When the gas-phase dissociation ZnMe(OMe) → Zn(OMe) + CH3 is calculated with PBE0-D3(BJ)//ωB97X-D3(BJ) (remark: not checked against measurements), the bond dissociation energy (BDE) at 0 K is 3.12 eV.